Calculated properties

O vacancy with added 2 H near the interface of SiO2 on the polar faces of 4H-SiC, 0.9 Å into the amorphous SiO2 from interface 1, the Si face (0001) of 4H-SiC against SiO2 by HSE06 hybrid DFT (remark: one site in one model; not checked against measurements) => binding energy (positive if bound) relative to 2 separate atoms of interstitial H 4.1 Å into the amorphous SiO2 (Fermi level at mid-gap of 4H-SiC) 2.22 eV, binding energy (positive if bound) relative to 2 separate atoms of interstitial H 4.1 Å into the amorphous SiO2 (Fermi level at the CBM of 4H-SiC) 2.34 eV